Calculations on BaIrZn2 (Cmcm) with r²SCAN yield an Ir-site Vzz of 22.1 ×10²¹ V/m² and an iridium electric field gradient (EFG) asymmetry parameter of 0.17. With r²SCAN, we obtain for Rh4IrPt3 (C2/m) an Ir-site Vzz of -1.28 ×10²¹ V/m², an iridium electric field gradient (EFG) asymmetry parameter of 0.86, a magnitude of e²qQ/h at the Ir site of 25.2 MHz and a highest pure quadrupole resonance frequency of iridium of 14.1 MHz. Calculations on Br6HfHgIn2 (P1) with r2SCAN+rVV10 yield a Hg-site Vzz of -4.51 ×10²¹ V/m², a mercury electric field gradient (EFG) asymmetry parameter of 0.49, a magnitude of e²qQ/h at the Hg site of 42.2 MHz, a highest pure quadrupole resonance frequency of mercury of 21.9 MHz, a Hf-site Vzz of 3.83 ×10²¹ V/m² and a hafnium electric field gradient (EFG) asymmetry parameter of 0.62. Calculations on Ag2HgGeTe4 (I-42m) with r2SCAN+rVV10 yield a Hg-site Vzz of 9.16 ×10²¹ V/m², a mercury electric field gradient (EFG) asymmetry parameter of 0.00, a magnitude of e²qQ/h at the Hg site of 85.8 MHz and a highest pure quadrupole resonance frequency of mercury of 42.9 MHz. Calculations on AuDyGe (P6_3mc) with r²SCAN yield an Au-site Vzz of 18.3 ×10²¹ V/m², a gold electric field gradient (EFG) asymmetry parameter of 0.00, a magnitude of e²qQ/h at the Au site of 242 MHz and a highest pure quadrupole resonance frequency of gold of 121 MHz. With r²SCAN, we obtain for PdAu6Zn8 (R-3) an Au-site Vzz of 10.7 ×10²¹ V/m² and a gold electric field gradient (EFG) asymmetry parameter of 0.86. Calculations on F6OsSr (P-1) with r²SCAN yield an Os-site Vzz of 35.3 ×10²¹ V/m² and an osmium electric field gradient (EFG) asymmetry parameter of 0.03. Calculations on As4Ca2IrPd3 (P-4m2) with r²SCAN yield an Ir-site Vzz of -10.9 ×10²¹ V/m² and an iridium electric field gradient (EFG) asymmetry parameter of 0.00. Calculations on AuGa4IrSc2 (Amm2) with r²SCAN yield an Ir-site Vzz of 12.1 ×10²¹ V/m², an iridium electric field gradient (EFG) asymmetry parameter of 0.06, a magnitude of e²qQ/h at the Ir site of 239 MHz, a highest pure quadrupole resonance frequency of iridium of 120 MHz, an Au-site Vzz of 16.6 ×10²¹ V/m² and a gold electric field gradient (EFG) asymmetry parameter of 0.38. Calculations on AuCaO6Se2 (C2/c) with r²SCAN yield an Au-site Vzz of 20.0 ×10²¹ V/m² and a gold electric field gradient (EFG) asymmetry parameter of 0.51. Calculations on BrCl3Os (P2_1/c) with r2SCAN+rVV10 yield an Os-site Vzz of -6.19 ×10²¹ V/m², an osmium electric field gradient (EFG) asymmetry parameter of 0.86, a magnitude of e²qQ/h at the Os site of 129 MHz and a highest pure quadrupole resonance frequency of osmium of 72.0 MHz. Calculations on Ba6In3Zn (P2_1/m) with r²SCAN yield a Zn-site Vzz of 3.58 ×10²¹ V/m², a zinc electric field gradient (EFG) asymmetry parameter of 0.22, a magnitude of e²qQ/h at the Zn site of 10.6 MHz and a highest pure quadrupole resonance frequency of zinc of 3.14 MHz. Calculations on HgLiRbS2 (I-4m2) with r2SCAN+rVV10 yield a Hg-site Vzz of 3.83 ×10²¹ V/m², a mercury electric field gradient (EFG) asymmetry parameter of 0.00, a magnitude of e²qQ/h at the Hg site of 35.8 MHz and a highest pure quadrupole resonance frequency of mercury of 17.9 MHz. With r²SCAN, we obtain for IrPtRuV (Pmmm) a Pt-site Vzz of -2.72 ×10²¹ V/m² and a platinum electric field gradient (EFG) asymmetry parameter of 0.76. Calculations on AuCuSi (Fmmm) with r²SCAN yield an Au-site Vzz of 27.0 ×10²¹ V/m² and a gold electric field gradient (EFG) asymmetry parameter of 0.17. With r²SCAN, we obtain for PtSnZr (P6_3mc) a Pt-site Vzz of 4.79 ×10²¹ V/m² and a platinum electric field gradient (EFG) asymmetry parameter of 0.00. With r²SCAN, we obtain for IrPt2Sb6 (P-31m) an Ir-site Vzz of -11.8 ×10²¹ V/m², an iridium electric field gradient (EFG) asymmetry parameter of 0.00, a magnitude of e²qQ/h at the Ir site of 233 MHz, a highest pure quadrupole resonance frequency of iridium of 117 MHz, a Pt-site Vzz of 6.05 ×10²¹ V/m² and a platinum electric field gradient (EFG) asymmetry parameter of 0.00. With r²SCAN, we obtain for IrPY (P2_13) an Ir-site Vzz of 25.3 ×10²¹ V/m², an iridium electric field gradient (EFG) asymmetry parameter of 0.00, a magnitude of e²qQ/h at the Ir site of 499 MHz and a highest pure quadrupole resonance frequency of iridium of 249 MHz. Calculations on Fe2IrNi2 (C2/m) with r²SCAN yield an Ir-site Vzz of -5.13 ×10²¹ V/m², an iridium electric field gradient (EFG) asymmetry parameter of 0.54, a magnitude of e²qQ/h at the Ir site of 101 MHz and a highest pure quadrupole resonance frequency of iridium of 53.1 MHz. Calculations on Au2CaGaMg (I-4m2) with r²SCAN yield an Au-site Vzz of -20.1 ×10²¹ V/m², a gold electric field gradient (EFG) asymmetry parameter of 0.92, a magnitude of e²qQ/h at the Au site of 266 MHz and a highest pure quadrupole resonance frequency of gold of 150 MHz. Calculations on Cu2F4Hg (C2/c) with r²SCAN yield a Hg-site Vzz of -28.5 ×10²¹ V/m², a mercury electric field gradient (EFG) asymmetry parameter of 0.08, a magnitude of e²qQ/h at the Hg site of 267 MHz and a highest pure quadrupole resonance frequency of mercury of 134 MHz. With r2SCAN+rVV10, we obtain for C2H12Cl4N4O2OsS2 (P-4) an Os-site Vzz of 31.7 ×10²¹ V/m², an osmium electric field gradient (EFG) asymmetry parameter of 0.53, a magnitude of e²qQ/h at the Os site of 659 MHz, a highest pure quadrupole resonance frequency of osmium of 345 MHz, a C-site Vzz of 3.19 ×10²¹ V/m² and a carbon electric field gradient (EFG) asymmetry parameter of 0.08. With r²SCAN, we obtain for CaIrPdSi2 (I-4m2) an Ir-site Vzz of -10.1 ×10²¹ V/m² and an iridium electric field gradient (EFG) asymmetry parameter of 0.00. Calculations on CaAu2F8 (P4/mcc) with r²SCAN yield an Au-site Vzz of -21.7 ×10²¹ V/m² and a gold electric field gradient (EFG) asymmetry parameter of 0.13. Calculations on TiMnIr2 (P4/mmm) with r²SCAN yield an Ir-site Vzz of 15.0 ×10²¹ V/m², an iridium electric field gradient (EFG) asymmetry parameter of 0.33, a magnitude of e²qQ/h at the Ir site of 296 MHz and a highest pure quadrupole resonance frequency of iridium of 151 MHz. With r²SCAN, we obtain for AuMg8Zn2 (Immm) an Au-site Vzz of -8.63 ×10²¹ V/m², a gold electric field gradient (EFG) asymmetry parameter of 0.25, a magnitude of e²qQ/h at the Au site of 114 MHz and a highest pure quadrupole resonance frequency of gold of 57.7 MHz. With r²SCAN, we obtain for AuNbZr (P4/nmm) an Au-site Vzz of -16.6 ×10²¹ V/m², a gold electric field gradient (EFG) asymmetry parameter of 0.00, a magnitude of e²qQ/h at the Au site of 219 MHz and a highest pure quadrupole resonance frequency of gold of 110 MHz. Calculations on Au2Cs5IO (Immm) with r2SCAN+rVV10 yield an Au-site Vzz of 1.72 ×10²¹ V/m², a gold electric field gradient (EFG) asymmetry parameter of 0.17, a magnitude of e²qQ/h at the Au site of 22.8 MHz and a highest pure quadrupole resonance frequency of gold of 11.4 MHz. With r2SCAN+rVV10, we obtain for AuPdSb2Sr2 (P-6m2) an Au-site Vzz of 34.2 ×10²¹ V/m², a gold electric field gradient (EFG) asymmetry parameter of 0.00, a magnitude of e²qQ/h at the Au site of 452 MHz and a highest pure quadrupole resonance frequency of gold of 226 MHz. With r²SCAN, we obtain for NbPt2Cu (Pmmn) a Pt-site Vzz of 5.78 ×10²¹ V/m² and a platinum electric field gradient (EFG) asymmetry parameter of 0.32. With r²SCAN, we obtain for MgIrCu (Imma) an Ir-site Vzz of -26.6 ×10²¹ V/m² and an iridium electric field gradient (EFG) asymmetry parameter of 0.11. Calculations on AlAu4Mg3 (P4/mmm) with r²SCAN yield an Au-site Vzz of -3.13 ×10²¹ V/m², a gold electric field gradient (EFG) asymmetry parameter of 0.25, a magnitude of e²qQ/h at the Au site of 41.4 MHz and a highest pure quadrupole resonance frequency of gold of 20.9 MHz.